{"formula": "ordered SnSe0.25S0.75Te", "sg": "Cm, monoclinic", "xc": "rev-vdW-DF2", "E_form [eV per atom]": -0.25}
{"formula": "Ru4CoIr7", "sg": "C2, monoclinic", "case": "uniaxial strain ε = -1.2% along [010]", "xc": "DFT-LDA", "electronic DOS in a window of about ±0.4 eV centered on the Fermi energy [states/eV per atom]": 0.991}
{"formula": "NbPt", "sg": "P2/m, monoclinic", "xc": "DFT (r2SCAN)", "reflectance (589 nm) [%]": 59.52, "optical constant n at 589 nm": 3.446, "absorption index k at 589 nm": 3.779, "optical constant n at 193 nm": 1.583, "absorption index k at 193 nm": 2.525}
{"formula": "SiF4", "sg": "C2/c", "xc": "vdW-DF-C09", "conduction-band effective mass [m₀]": 1.21}